formula	space group	system	method	remark	result
VSi₂	P6₂22, hexagonal	helium hopping between interstitial positions, direction of minimum diffusivity, lying in the (001) plane	PBEsol + harmonic transition-state theory on rescaled r2SCAN geometries and vibrations	not checked against measurements; rough, as the barrier is comparable to kT; most of the impurity would be trapped at vacancies, so a measured diffusivity would be lower; reaching this path from the most stable site may cost more	base-10 logarithm of the diffusivity D (m²/s) at 100 °C -11.3; base-10 logarithm of the diffusivity D (m²/s) at 400 °C -9.4; base-10 logarithm of the diffusivity D (m²/s) at 800 °C -8.5; Arrhenius activation energy E_a of diffusion at 400 °C 0.30 eV; common logarithm of the diffusion frequency factor D₀ in m²/s at 400 °C -7.1
TiSi₂	Fddd, orthorhombic	sulfur hopping between interstitial positions, stable configuration: substitutional S plus the Si it ejects, parallel to [001], the direction of highest diffusivity, shortest cell edge a, longest c	r2SCAN+rVV10 + harmonic transition-state theory on rescaled r2SCAN geometries and vibrations	not checked against measurements; the lowest interstitial has a host atom off its site, which may take a high barrier to reach; most of the impurity would be trapped at vacancies, so a measured diffusivity would be lower	base-10 logarithm of the diffusivity D (m²/s) at 800 °C -12.7; common logarithm of the diffusion frequency factor D₀ in m²/s at 400 °C -6.9
HfN	Fm3̄m, cubic	argon hopping between interstitial positions, at the energy minimum Ar displaces one N atom and sits on its lattice site	r2SCAN + harmonic transition-state theory	not checked against measurements; the small cell strains the interstitial, raising its energy; the small cell strains the saddle, raising its energy; one saddle of the network is mostly a move of host atoms, with an assumed prefactor; most of the impurity would be trapped at vacancies, so a measured diffusivity would be lower	base-10 logarithm of the diffusivity D (m²/s) at 100 °C -36.1; base-10 logarithm of the diffusivity D (m²/s) at 400 °C -23.0; base-10 logarithm of the diffusivity D (m²/s) at 800 °C -16.9; Arrhenius activation energy E_a of diffusion at 400 °C 2.18 eV; common logarithm of the diffusion frequency factor D₀ in m²/s at 400 °C -6.6
IrO₂	P4₂/mnm, tetragonal	helium hopping between interstitial positions, direction of minimum diffusivity, lying in the (001) plane	r2SCAN+rVV10 + harmonic transition-state theory on rescaled r2SCAN geometries and vibrations	not checked against measurements; rough, as the barrier is comparable to kT	base-10 logarithm of the diffusivity D (m²/s) at 100 °C -29.2; base-10 logarithm of the diffusivity D (m²/s) at 400 °C -19.2; base-10 logarithm of the diffusivity D (m²/s) at 800 °C -14.5; Arrhenius activation energy E_a of diffusion at 400 °C 1.67 eV; common logarithm of the diffusion frequency factor D₀ in m²/s at 400 °C -6.7